First-principles data

At the r2SCAN+rVV10 level, a neutral S atom on C's site in 4H-SiC(000-1) with an adlayer of H (A_cell = 0.98 nm²) (remark: the dopant has lost some of that site's bonds) shows a mean length of the S atom's bonds to the host (in the top atomic layer) of 2.34 Å.